Simulation summary

crystal  symmetry  case  functional  remark  smallest-magnitude principal value of the ⁶⁹Ga hyperfine tensor [MHz]  middle principal value of A(⁶⁹Ga) by magnitude [MHz]  largest-magnitude principal value of the ⁶⁹Ga hyperfine tensor [MHz]
wurtzite GaN  No. 186  nearest-neighbor Mn_Ga–As_N pair, charge +1, spin 3/2, about Cs symmetry, nucleus: Ga with 4 N at 1.92 to 1.98 Å, 2.88 Å from the atom with the most spin  hybrid DFT (HSE06)  the isotropic part lacks core polarization  16.7  16.8  19.7